Within r2SCAN meta-GGA, the rhombohedral Pt3 Sr1(0001) surface [R-3m] (differently terminated) is found to have a specific surface energy of 1.3 J m-2.
Within HSE (33% exact exchange) defect energies in mass action, ZnTe with 10% CdTe, doped with 10^19.3 cm⁻³ As, grown at 1000 °C with anion share 0.2 is found to have a common logarithm of the number of holes per cubic centimeter of 19.28 and a log₁₀(compensating charge density/cm⁻³) of 17.81.
Within r2SCAN+rVV10, tetragonal Cl2 Cs1 F2 Sc1 [P4/mmm] is found to have a ρ_calc of 3.30 g/cm³, a decomposition energy (negative if stable) of 18 meV per atom and an energy of cohesion of 4.84 eV per atom.
Within r2SCAN meta-GGA, trigonal H6 Mg1 Sr2 [P-3m1] is found to have a ρ_calc of 3.15 g/cm³, a decomposition energy (negative if stable) of 5 meV per atom and an energy of cohesion of 2.69 eV per atom.